compound & method & result \\
\hline
5-µm-thick 2H-AlGaN$_2$ drift layer doped to 1.2 × 10¹⁶ cm⁻³ & Quantum ESPRESSO (PBE) & reverse breakdown voltage V$_{BR}$ 1240 V; critical electric field 3.11 MV/cm; log10 of the tunneling current density at breakdown -4.64 A/cm²; impact ionization (II) threshold for holes 3.90 eV \\
16-µm-thick wurtzite GaN drift layer doped at 4×10¹⁵ cm⁻³ & VASP (mBJ) & reverse breakdown voltage V$_{BR}$ 2980 V \\